First-principles data

## SiO2 (nitrided) on SiC (4H polytype, (11-20) plane), Si atom (bonded to 4 O at 1.60 to 1.63 Å; 5.6 Å into the amorphous SiO2 from the interface) in a stack
HSE06 ΔSCF results
remark: atoms' shifts narrowly missed their lab check; one small model of the interface; the frozen core made Si's shifts 12% too large in test molecules; includes this model's interface dipole
core-level Si 2p binding-energy shift (relative to the mean line inside the 4H-SiC): 2.76 eV